Computed values

Within DFT (r2SCAN), Ca diffusion via vacancies in TiN (space group #225) (on the Ti sublattice, in a pair with one Ti vacancy) is found to have a Q_Bader(Ca), lowest-energy state of 1.31 e, a local magnetic moment on Ca in the most stable configuration of 0 μ_B, a defect-induced volume change upon relaxation, lowest-energy state of 3.8 Å³ and a d_min(Ca-N) in the lowest-energy configuration of 2.23 Å.